[r²SCAN+rVV10] C₂₀H₂₂Br₂I₂N₈O₄S₂ (space group P1̄, no. 2): nitrogen 2p occupation number per atom = 3.6, barycentre of the filled part of the N 2p band referenced to the valence band edge Ev = -5.54 eV, sulfur 3p occupation number per atom = 1.5, barycentre of the filled part of the S 3p band referenced to the valence band edge Ev = -7.42 eV, iodine 5p occupation number per atom = 5.0, barycentre of the filled part of the I 5p band referenced to the valence band edge Ev = -1.24 eV